With a mean-field microkinetic model on RPBE//rev-vdW-DF2 (worse than guessing on published processes), we obtain for thermal ALD, film: RuAl, starting surface: RuAl(100), Al-terminated, pulse sequence: Ru(CO)5, Al(CH3)3 (doses: 10 Pa for 2 s then 100 Pa for 10 s, with 5 s purges) (remark: this model missed its lab check; growth from the precursor alone may be false; the model has no sink for the precursor's carbon, so any that stays limits growth; no growth of RuAl, with solid C favoured; that may be false, as this functional puts deposition too far uphill) a net Al gain per ALD cycle at a substrate temperature of 100 °C of 0.00 atoms/nm², a net Ru gain per ALD cycle at a substrate temperature of 100 °C of 0.00 atoms/nm², a net Al gain per ALD cycle at a substrate temperature of 200 °C of 0.00 atoms/nm² and a net Ru gain per ALD cycle at a substrate temperature of 200 °C of 0.00 atoms/nm².